Calculated properties

| Compound | Space group | Theory | Distance to the next valence band [eV] |
|---|---|---|---|
| Cs₆PbF₈ | R3̄, rhombohedral | DFT-r2SCAN | 0.85 |
| Tl₃Mg₂SnCl₉ | P3̄m1, trigonal | r2SCAN+rVV10 | 1.22 |